Compound, Symmetry, Theory, Result
Ni2Cu3Al, "Cmmm, orthorhombic", r2SCAN, colour CIELAB (L*) 81; colour CIELAB (a*) 2; colour CIELAB (b*) 0.00; colour CIELAB (C*) 2
InAlSnF6, Cm, r²SCAN+rVV10, elastic constant (C44) 15.2 GPa; elastic constant (C55) 13.9 GPa; elastic constant (C66) 22.7 GPa; elastic constant (C15) -0.4 GPa; elastic constant (C25) -0.5 GPa; elastic constant (C35) 1.2 GPa